| Formula | System | Method | Remark | VBM depth below vacuum [eV] |
|---|---|---|---|---|
| SiPH₆F | freestanding sheet | PBE+D3 | doubtful | 7.1 |
| Bi3AsSe6 | sheet, +2.4% uniaxial strain along a shortest lattice vector | r2SCAN | doubtful | 6.1 |